{"compound": "Mo(110)-(2×1) with 0.5 ML of O in threefold hollow sites", "system": "surface Mo atom (bonded to O and 10 Mo, and to O and C of the adsorbate; 1.2 Å below the adsorbate-free surface's top heavy atom; one of 2 alike) beside intact adsorbed CoCp(CO)2, coverage 0.89 per nm²", "method": "PBEsol ΔSCF on r2SCAN+rVV10 geometries", "remark": "its lab check passed, but had no case like this", "Mo 3d5/2 core-electron binding energy (CEBE) from EF on a scale anchored to one measured line [eV]": 228.14, "Mo 3d5/2 BE shift from the substrate signal [eV]": 0.24}